DFT results

GeSi7 (P1), Sb substituting for Si (site 6 of 14), 1 in 28; HSE (remark: doubtful: it includes the strain energy of another functional's geometry); energy of substitution 1.16 eV
Zn2SnTe4 (Fmm2); HSE; calculated VBM–CBM gap 1.15 eV